When CsSe4 (space group Pbcm) is calculated with diffusion Monte Carlo on cohesion (with LDA's fixed nodes, against r2SCAN+rVV10), the diffusion Monte Carlo correction to the cohesive energy is -0.18 eV/atom.

When LiAl5S8 (space group F-43m) is calculated with diffusion Monte Carlo on cohesion (with LDA's fixed nodes, against r2SCAN), the diffusion Monte Carlo correction to the cohesive energy is 0.00 eV/atom.

We ran diffusion Monte Carlo on cohesion (with LDA's fixed nodes, against r2SCAN) on BaMg3Si4O12 (space group C2) and found that its diffusion Monte Carlo correction to the cohesive energy is 0.00 eV/atom.

We ran diffusion Monte Carlo on cohesion (with LDA's fixed nodes, against r2SCAN) on zinc-blende CdS (space group F-43m) and found that its diffusion Monte Carlo correction to the cohesive energy is -0.03 eV/atom.